Calculated properties

MnCo2Ga4 [P4/mmm]; r2SCAN; bulk modulus 110 GPa
MoRhP [Pnma]; r2SCAN; bulk modulus 254 GPa
MgPSeS2 [C2/m]; r²SCAN+rVV10; bulk modulus 28 GPa
Sc7GaS5 [Cmcm]; r2SCAN; bulk modulus 98 GPa
CuCoSe4 [P21/c]; r2SCAN; bulk modulus 83 GPa
V3W4Mo4 [C2/m]; r2SCAN; bulk modulus 271 GPa
Ti6FeRu [I4/mmm]; r2SCAN; bulk modulus 139 GPa
SrPd6Si4 [P-6m2]; r2SCAN; bulk modulus 154 GPa
alpha-V3S; r2SCAN; bulk modulus 213 GPa
half-Heusler ErPdSb; r2SCAN; bulk modulus 100 GPa
C12H10Co2O11S2 [C2/c]; r²SCAN+rVV10; bulk modulus 41 GPa
Y4AsS3 [I4/mmm]; r2SCAN; bulk modulus 94 GPa
AgGaTeS [Cc]; r²SCAN+rVV10; bulk modulus 58 GPa
Y3AgGa12 [P4/mmm]; r2SCAN; bulk modulus 71 GPa
Ca2YAu2 [P4/mbm]; r2SCAN; bulk modulus 55 GPa
Ta2Co3Ni2 [C2/m]; r2SCAN; bulk modulus 187 GPa
Ti2TaPd [P4/mmm]; r2SCAN; bulk modulus 162 GPa
RhPd4Pt4 [I4/mmm]; r2SCAN; bulk modulus 222 GPa
ZnFeSnO4 [Imma]; r²SCAN+U; bulk modulus 159 GPa
YCuZn11 [C2/m]; r2SCAN; bulk modulus 98 GPa
Ta6C3N [R3]; r2SCAN; bulk modulus 302 GPa
LaRhPdSi2 [I-4m2]; r2SCAN; bulk modulus 127 GPa
SrAg4Al4 [I4/m]; r2SCAN; bulk modulus 72 GPa
RhIrPt2 [P4mm]; r2SCAN; bulk modulus 296 GPa
Fe(SeO4)F [C2/c]; r²SCAN+U; bulk modulus 59 GPa
MnGaRuO6 [P42nm]; r²SCAN+U; bulk modulus 232 GPa
BaLa2NiO5 [Immm]; r²SCAN+U; bulk modulus 122 GPa
Sc2Mn2Ga2C [C2/m]; r2SCAN; bulk modulus 92 GPa
Zr4CuO2 [Cmcm]; r2SCAN; bulk modulus 172 GPa
Ta2W2Ru [I4/mmm]; r2SCAN; bulk modulus 279 GPa
La2YNi2B2N3 [I4/mmm]; r2SCAN; bulk modulus 158 GPa
Ti2Ni2Zn3 [R-3m]; r2SCAN; bulk modulus 132 GPa